HfNbCoSi₂ [C2/m, No. 12]; r2SCAN; a 9.625 Å; b 3.817 Å; cell length c 9.190 Å; mass per unit volume 8.729 g cm⁻³; average nearest-neighbor distance 2.404 Å; angle β between the conventional lattice vectors a and c 119.4 degrees
Zr8C5N3 [R-3m], B substituting for C (site 2 of 3), 1 in 10; r2SCAN; a 6.614 Å; cell length c 16.20 Å; average distance from the dopant site to its 6 nearest neighbors 2.359 Å; volume change per atom 0.686 %